{"formula": "Ca₄Si₅Ge₃", "sg": "R3m, rhombohedral", "xc": "PET-OMat-S (machine-learned potential)", "polycrystalline transverse sound velocity [km/s]": 3.675, "Θ_D (elastic) [K]": 422.8}
{"formula": "Hg₂CdZnS₃Se", "sg": "Pmm2, orthorhombic", "xc": "r2SCAN meta-GGA", "polycrystalline transverse sound velocity [km/s]": 1.691, "Θ_D (elastic) [K]": 194.2}
{"formula": "Zn₆Se₃Te₂S", "sg": "P1, triclinic", "xc": "Stillinger-Weber (force field)", "polycrystalline transverse sound velocity [km/s]": 1.863, "Θ_D (elastic) [K]": 220.7}
{"formula": "Mg₃CdTe₄", "sg": "Pm, monoclinic", "xc": "DFT (PBEsol)", "polycrystalline transverse sound velocity [km/s]": 1.645, "Θ_D (elastic) [K]": 170.9}
{"formula": "Si₇Ge", "sg": "P4̄3m, cubic", "xc": "DFT-LDA", "polycrystalline transverse sound velocity [km/s]": 4.799, "Θ_D (elastic) [K]": 584.2}
{"formula": "Pd₄Te₅Se₃", "sg": "P3m1, trigonal", "xc": "PET-OMAD-S (machine-learned potential)", "polycrystalline transverse sound velocity [km/s]": 1.706, "Θ_D (elastic) [K]": 203.9}
{"formula": "Hf₂CN", "sg": "P4/mmm, tetragonal", "xc": "r2SCAN meta-GGA", "polycrystalline transverse sound velocity [km/s]": 3.920, "Θ_D (elastic) [K]": 561.9}
{"formula": "BiPt₄La₄Sb₃", "sg": "P4̄3m, cubic", "xc": "MACE-MPA-0+D3(BJ) (machine-learned potential)", "polycrystalline transverse sound velocity [km/s]": 1.704, "Θ_D (elastic) [K]": 193.2}